DFT results

| compound | method | remark | electron barrier [eV] | hole barrier [eV] |
|---|---|---|---|---|
| Cmcm TiSi<sub>2</sub>(001)/P6<sub>3</sub>/mmc MoSe<sub>2</sub>(0001) contact | r²SCAN+rVV10 with HSE06 band edges | this method failed a lab check: a barrier's change between two metals on one substrate | 0.444 | 0.958 |